Task: estimate the r2SCAN meta-GGA result for the (110) surface of ZnIn2GeN4 (Pmn21).
Answer: adsorption energy of whole H2O in the try's functional -1.38 eV

Task: estimate the r2SCAN meta-GGA result for the (001) surface of Ca4Cd3ZnHf8O24 (P-1).
Answer: adsorption energy of whole H2O in the try's functional -0.72 eV